With GGA-PBEsol, we obtain for InAl (space group Cmmm) a crystal density of 5.463 g/cm^3, an average distance from each atom to its closest neighbor of 3.046 Å, a lattice parameter a of 3.046 Å, a b-axis length of 5.316 Å, a unit cell dimension c of 5.324 Å and a mean bond length between the In site and its 10 nearest neighbours of 3.061 Å.